First-principles data

Formula; Space group; Theory; Remark; Hole eff. mass (directional harmonic avg.) [m_0]
CaZn5O6; Cm, no. 8; PBE; doubtful; 0.740
Ca3HfTiO7; I4mm; r2SCAN; -; 1.355